Calculated properties

According to r2SCAN, CuGaO2 with 10^20.2 magnesium dopant atoms per cubic centimetre, synthesized at 1100 °C with the anion share set to 0.4 and the copper share to 1 has a log10 of the p-type carrier density in 1/cm³ of 19.97, a decimal logarithm of the compensation charge density in cm⁻³ of 15.3 and a supersaturation in energy terms of -0.746 eV. At the r2SCAN+rVV10 level, cubic yttrium oxide YO (Fm-3m, cubic) shows a density ρ of 6.37 g/cc, an E_hull (compound itself excluded from the hull) of 195 meV atom⁻¹, an E_coh of 6.67 eV/atom and a density of states at the Fermi energy of 0.38 per eV per atom.